| crystal | system | method | remark | structural relaxation energy of the q = +3 state from the atomic positions of the q = +2 state [eV] | Huang-Rhys parameter for charge state +3, from the relaxed geometry of charge state +2 | effective phonon energy ħΩ in charge state +3, along the +3/+2 configuration coordinate [meV] | structural relaxation energy of the q = +2 state from the atomic positions of the q = +3 state [eV] | Huang-Rhys parameter for charge state +2, from the relaxed geometry of charge state +3 | effective phonon energy ħΩ in charge state +2, along the +3/+2 configuration coordinate [meV] |
|---|---|---|---|---|---|---|---|---|---|
| wurtzite AlN | pair made of a N vacancy defect and Si on the Al site, spin-polarized, total moment 1 μB at charge state +3 and 0 μB at charge state +2, not the lowest-energy structure but a metastable one at charge state +3 | HISS | one charge is never the lowest (negative U); the pair isn't bound at some charges; such values missed their lab check | 1.22 | 31 | 35 | 1.27 | 30 | 39 |